DFT results

| Compound | Space group | Method | D_calc [g cm⁻³] | Mean nearest-neighbor separation [Å] | Unit-cell parameter a [Å] | Average distance from N to its 6 nearest neighbors [Å] | Average distance from As to its 6 nearest neighbors [Å] |
|---|---|---|---|---|---|---|---|
| In4As3N | Pm-3m | r²SCAN | 7.002 | 2.745 | 5.491 | 2.745 | 2.745 |